[MACE-MPA-0 (machine-learned potential)] Ge2 O4 Sn1 (space group C2/m) (remark: without LO-TO splitting): highest phonon wavenumber at q = 0 (without LO–TO splitting) = 659 cm-1
[RPA@r²SCAN] PdCoO2 delafossite: formation enthalpy = -0.96 eV atom⁻¹
[HSE06] Mg2 Mo1 N3 (space group C2/c): formation enthalpy = -0.73 eV atom⁻¹
[r2SCAN] In1 Lu1 O1 Se2 (space group P4/nmm): effective mass of electrons = 0.17 m_0